DFT results

With GGA-PBEsol, we obtain for tungsten trioxide (space group P-421m) (+1.5% shear deformation between [110] and [001]) an electron effective mass m* of 0.33 m_0. In experiments on unstrained WO3 (P21/c), the electron mass is 0.9 m_e (298 K, approximate value).

With HSE06+D3, we obtain for SbAsSe4 (space group P-1) an electron effective mass m* of 0.45 m_0.

With optB88-vdW, we obtain for Mg2Ta2O7 (magnesium tantalum oxide) (space group C2/m) an electron effective mass m* of 1.74 m_0.

With HLE16, we obtain for delafossite silver aluminate (space group R-3m) (under uniaxial strain of -1.5% in the [11-20] direction) an electron effective mass m* of 0.48 m_0.

With LDA, we obtain for ordered Al0.5Ga0.5Se (space group Cm) an electron effective mass m* of 0.15 m_0.

With LAK, we obtain for stillwellite-type calcium borophosphate an electron effective mass m* of 0.51 m_0.

With HSE, we obtain for HgZn5Se2Te4 (space group P3m1) an electron effective mass m* of 0.11 m_0.

Calculations on HfZr2S3Se3 (space group R3) (under uniaxial strain of -0.5% in the [11-20] direction) with rev-vdW-DF2 (remark: doubtful) yield an electron effective mass m* of 0.52 m_0.

Calculations on Pb2AlNbO6 (lead aluminum niobium oxide) (space group Fm-3m) (under uniaxial strain of -1.2% in the [110] direction) with GLLB-SC yield an electron effective mass m* of 0.72 m_0.

Calculations on a two-dimensional structure of ordered In0.75Ga0.25Te (-1.5% uniaxial strain along the shortest lattice vector) with GGA-PBEsol (remark: doubtful) yield an electron effective mass m* of 0.27 m_0.

Calculations on ordered GaTe0.25Se0.75 (space group P63mc) (+1.5% strain along the [1-100] axis, no transverse cell relaxation) with rev-vdW-DF2 (remark: doubtful: the gap is so narrow that the bands may be inverted) yield an electron effective mass m* of 0.06 m_0.

Calculations on Mg2AlSbN4 (space group Pmn21) (+1.5% strain along the [001] axis, no transverse cell relaxation) with GGA-PBEsol yield an electron effective mass m* of 0.21 m_0.